Simulation summary

## Mg₂Sc₂Pd₃Pt₉ (Fmm2)
r²SCAN+SOC results
electronic density of states near the Fermi level (within about 0.4 eV): 0.750 states/eV per atom